Computed values

An O atom (bonded to 1 In and 2 Ga; 3.64 Å from the defect) (the lower in coupling of 2 such) at interstitial H (charge -1; as a hydroxyl; nearest metals Ga at 2.5 Å, Ga at 2.6 Å, Zn at 2.6 Å, In at 2.8 Å and Ga at 2.8 Å) in amorphous In-Ga-Zn oxide (In:Ga:Zn = 1:2:1) was studied in DFT-r2SCAN (remark: such values missed their lab check; a learned potential made the glass; it may ionize in a larger cell; metals trap two of the electrons, and in HSE06 such forms are almost never as stable as charge +1; the sign means little, as η is near 1), where its ¹⁷O quadrupolar coupling constant C_Q equals 3.49 MHz and its asymmetry ηQ of the quadrupole coupling tensor equals 0.94.
Rh_{i} in 4H-CSi (space group P63mc) (μ_tot(q = +2) = 1 μB, μ_tot(q = +1) = 2 μB) was studied in DFT-r2SCAN (remark: the spin is unsure; such values missed their lab check), where its FWHM at 0 K of the luminescence from electron capture by a centre of charge +2 equals 0.34 eV.